First-principles data

compound  symmetry  case  method  result
Y2Rh3Au  R-3m  Pd substituting for Au, 1 in 4  HSE06  density of states within about 0.4 eV of the Fermi level 0.600 states/eV per atom
Ag2Sn  P-62m  Pb substituting for Ag (13-fold site), 1 in 18  r2SCAN+SOC  density of states within about 0.4 eV of the Fermi level 0.311 states/eV per atom
CaLa2Te3  P-3m1  neutral La-on-Ca antisite, 24-atom cell  WC  density of states within about 0.4 eV of the Fermi level 0.562 states/eV per atom
orthorhombic Al2PdFe2B2  Cmmm, orthorhombic  neutral B vacancy defect (VB), 35-atom cell  r2SCAN  density of states within about 0.4 eV of the Fermi level 0.359 states/eV per atom; spin polarisation near the Fermi level -5.19 %; largest spin moment on one atom 1.427 μB
tetragonal V2TaTiGe2  P4mm, tetragonal  Zr substitutional on Ta (Zr_Ta), 1 in 4  HISS  density of states within about 0.4 eV of the Fermi level 0.298 states/eV per atom
Ta3Ru4Cu  Pmmm  -  BEEF-vdW  density of states within about 0.4 eV of the Fermi level 0.448 states/eV per atom
tetragonal Ga3ZnAu4La2  P-4m2, tetragonal  -  r2SCAN+SOC  density of states within about 0.4 eV of the Fermi level 0.532 states/eV per atom
rhombohedral Ni4PdCo3  R3m, rhombohedral  -  r2SCAN+rVV10  density of states within about 0.4 eV of the Fermi level 1.044 states/eV per atom; spin polarisation near the Fermi level -72.28 %; largest spin moment on one atom 2.048 μB
Ag2Cu7Al3  Imm2  -  PBEsol  density of states within about 0.4 eV of the Fermi level 0.282 states/eV per atom; shear modulus (Hill average) 39.43 GPa; Young's modulus (Hill average) 108.3 GPa; Poisson's ratio (Hill average) 0.373; longitudinal speed of sound in a polycrystal 4.960 km/s; transverse speed of sound in a polycrystal 2.229 km/s
tetragonal Ta3S2  I4/mmm, tetragonal  neutral interstitial O atom (O_i), 25-atom cell  LDA  density of states within about 0.4 eV of the Fermi level 0.581 states/eV per atom
tetragonal Zn5Cu4Ta  P4/mmm, tetragonal  neutral Cu antisite on the Ta site (CuTa), 40-atom cell  BEEF-vdW  density of states within about 0.4 eV of the Fermi level 0.307 states/eV per atom
tetragonal AlPt3  P4/mbm, tetragonal  Sc substitutional on Al (ScAl), 1 in 8  r2SCAN+SOC  density of states within about 0.4 eV of the Fermi level 0.555 states/eV per atom
Cu3P  P63cm  As substituting for P, 1 in 6  SG4  density of states within about 0.4 eV of the Fermi level 0.167 states/eV per atom
monoclinic Cu2Pd5Hf  C2/m, monoclinic  neutral Cu vacancy defect (VCu), 32-atom cell  r2SCAN  density of states within about 0.4 eV of the Fermi level 0.256 states/eV per atom
tetragonal SnMnMg  P4/nmm, tetragonal  Pb substitutional on Sn (PbSn), 1 in 8  HSE06  density of states within about 0.4 eV of the Fermi level 0.273 states/eV per atom; spin polarisation near the Fermi level -17.12 %; net spin moment of the cell 33.54 μB; largest spin moment on one atom 4.409 μB
La3NiIn5  P31m  neutral In vacancy (9-fold site), 27-atom cell  rVV10  density of states within about 0.4 eV of the Fermi level 0.644 states/eV per atom
rhombohedral BaO2F  R3m, rhombohedral  P substitutional on O (PO) (4-fold site), 1 in 16  AM05  density of states within about 0.4 eV of the Fermi level 0.742 states/eV per atom
monoclinic Cr7Se8  C2/m, monoclinic  Br substitutional on Se (BrSe) (site 1 of 3), 1 in 16  MS-PBEl  density of states within about 0.4 eV of the Fermi level 0.481 states/eV per atom; spin polarisation near the Fermi level 4.31 %; net spin moment of the cell 7.583 μB; largest spin moment on one atom 3.515 μB
tetragonal Ni2HfSi2  P4/nmm, tetragonal  Zr substitutional on Hf (ZrHf), 1 in 8  PBEsol  density of states within about 0.4 eV of the Fermi level 0.459 states/eV per atom
monoclinic Sn2TiWS8  C2/m, monoclinic  neutral interstitial H atom (H_i), 24-atom cell  HSE12s  density of states within about 0.4 eV of the Fermi level 0.271 states/eV per atom
trigonal W2VCN2  P3m1, trigonal  neutral interstitial O atom (O_i), 24-atom cell  PBEsol  density of states within about 0.4 eV of the Fermi level 0.359 states/eV per atom
tetragonal CoIrSrSi2  I-4m2, tetragonal  Mn substitutional on Co (MnCo), 1 in 5  PBEsol  density of states within about 0.4 eV of the Fermi level 0.453 states/eV per atom; spin polarisation near the Fermi level -11.98 %; net spin moment of the cell 1.117 μB; largest spin moment on one atom 1.619 μB
monoclinic GaNb5Sb2  C2/c, monoclinic  Zn substitutional on Ga (ZnGa), 1 in 4  SG4  density of states within about 0.4 eV of the Fermi level 0.582 states/eV per atom
CaIrZn2  Cmcm  -  LDA  density of states within about 0.4 eV of the Fermi level 0.397 states/eV per atom